We ran DFT-r2SCAN on Ca3RuO5 (Pbcm) and found that its average volume per atom is 14 Å^3/atom.
We ran PET-OMat, harmonic, on a structure that the potential relaxed and DFT didn't on TiTaF7 (C2/m) and found that its minimum optical mode frequency at Γ from a machine-learning force field (MLFF, imaginary modes negative) is 74 cm^-1, its ω_max(Γ) (MLIP, no LO-TO splitting) is 553 cm^-1, its lowest phonon frequency at cell-doubling wavevectors from a machine-learning potential (negative if imaginary) is 31 cm^-1, its MLIP minimum phonon frequency ω_min (negative if imaginary, otherwise 0) is 0 cm^-1, its MLIP maximum phonon frequency is 611 cm^-1 and its average phonon frequency from a machine-learning interatomic potential is 293 cm^-1.
When CuNiF7 (P-1) is calculated with DFT-r2SCAN, the lowest energy among non-FM spin configurations, referenced to FM is -10 meV per magnetic atom.
We ran DFT-r2SCAN on the (02-21) Ir2WO6 surface (P321) (remark: may be polar) and found that its γ_surf is 1.8 J/m2.